Simulation summary

With HSE06, we obtain for KNaFeSi4O10 (P-1) a calculated bandgap energy of 3.2 eV. Calculations on MgZnSeS (P3m1) with r2SCAN yield an average electron effective mass of 0.19 m0. With r²SCAN shifted to the HSE06 gap, we obtain for CaB2C6 (Fmm2) a calculated onset energy in excess of the band gap Eg of 0.00 eV, a direct optical absorption onset E_onset at 10 μm⁻¹ of 1.31 eV and a maximum theoretical PV efficiency for a 0.5-micrometer-thick absorber (direct absorption only) of 31.5 %. Calculations on Ba4Au3In (Pmm2) with r2SCAN yield an In 5p orbital occupancy per atom of 2.9 and a normalized first moment of the occupied In 5p projected density of states about EF of -1.34 eV. Calculations on SrAu2GeSe2S2 (C2) with r²SCAN+rVV10 yield an elastic stiffness constant C44 of 1.2 GPa, an elastic stiffness constant C55 of 13.1 GPa, an elastic stiffness constant C66 of 10.3 GPa, an elastic stiffness constant C15 of -11.8 GPa, an elastic stiffness constant C25 of 2.4 GPa and an elastic stiffness constant C35 of -12.5 GPa. Calculations on FrPaBr6 (R-3m) with r²SCAN+rVV10 yield a splitting of the top two valence bands of 0.00 eV. With r²SCAN+rVV10, we obtain for ZnIn2Cl4 (P21) a ΔHf of -1.2 eV/atom. With r2SCAN, we obtain for Mg4NiSb (Immm) a Ni 3d partial density of states at the Fermi level per eV per Ni atom of 0.42, a Sb 5s partial density of states at the Fermi level per eV per Sb atom of 0.055 and a Sb 5p partial density of states at the Fermi level per eV per Sb atom of 0.19.